{"formula": "free-standing (100) slab of tetragonal (P42/nmc) Hf₀.₅Zr₀.₅O₂ with 8 cation layers", "case": "indexed on a 3.6 × 3.6 × 5.2 Å cell, Hf and Zr in alternate planes, with 1 × (O replaced by NH) on each face per 37 Å² cell", "xc": "one-shot HSE06 on r²SCAN+rVV10 orbitals and geometries", "remark": "not checked against measurements; the bare film is only metastable; it may have no barrier to the lower form; only metastable", "surface functionalization energy per O replaced by NH (from the bare film, reactant NH₃, byproduct H₂O, negative if downhill) [eV]": 0.755}
{"formula": "slab model of the orthorhombic Pbcn ZrO₂ (110) surface (free-standing, 4 cation layers)", "case": "indexed on a 5.0 × 5.6 × 5.2 Å cell, with 2 H2O taken up on each face per 39 Å² cell", "xc": "one-shot HSE06 on r²SCAN+rVV10 orbitals and geometries", "remark": "the same calculation in r2SCAN+rVV10 missed its lab check; the Pbcn crystal isn't quite a minimum; the bare film is only metastable; it may have no barrier to the lower form; only metastable", "adsorption energy per H₂O relative to the bare film (negative if favorable) [eV]": -1.653}
{"formula": "freestanding (100)-oriented antipolar Pbca HfO₂ thin film with a thickness of 6 cation layers", "case": "indexed on a 10.0 × 5.2 × 5.0 Å cell, with 1 × (O added as a peroxide) on each face per 26 Å² cell", "xc": "r²SCAN+rVV10", "remark": "not checked against measurements; the bare film is only metastable", "ΔE_rxn for bare film + O₂ → surface peroxide, per O added (negative if exothermic) [eV]": 0.039, "Δ(E_vac − E_VBM) relative to the bare film (bulk VBM, mean of the two faces) [eV]": -0.04}